Simulation summary

* Co3Pt5 [Cmmm]: DFT-r2SCAN largest atom-resolved magnetic moment 2.24 μB, magnetization 0.85 T, absolute DOS spin polarization at EF 42 %, energetic preference for ferromagnetism over the lowest-lying alternative ordering 11 meV per magnetic atom